Calculated properties

At the PBEsol level, Nb6VZn (I4/mmm, no. 139) (remark: doubtful) shows a resistivity ρ at 300 K of 63.3 uOhm cm.

At the PET-OMat-S (machine-learned potential) level, TaPd2Zn (Fmmm) shows a highest zone-center phonon frequency of the computed cell of 213.7 cm^-1.

At the r2SCAN+SOC level, H5KNa4 (R-3m, no. 166) shows a ΔHf of -0.26 eV/atom.

According to r2SCAN+SOC, Li2CrO2 (P-3m1) (remark: not the ground state) has a net magnetization of 0.59 μ_B/atom.

At the BEEF-vdW level, Hg2Mg3S2Te3 (Imm2, no. 44) shows a volume per atom of 31.1 Å³ per atom.

At the PET-MAD-S 1.6 (machine-learned potential) level, Sr4Sc4InGa3 (I4mm) shows a vt (polycrystal) of 2.459 km s⁻¹ and a Debye temperature derived from elastic moduli of 264.3 K.

According to LC-ωPBE, Cd2Hg2MgS6Zn (Cm, no. 8) (remark: doubtful: it includes the strain energy of another functional's geometry) has an energy of mixing ΔE_mix (reference states: Cd2Hg3ZnS6 and Cd2Mg3ZnS6, both in space group Cm) of 3.738 meV atom⁻¹.

According to r2SCAN+rVV10, ferroelectric LiNbO3 (R3c, no. 161) ((0001) in-plane biaxial strain of +1%, no out-of-plane cell relaxation) has a strain energy Es of 1.786 meV atom⁻¹ and a mean in-plane normal stress in the tension-positive convention of 2.666 GPa.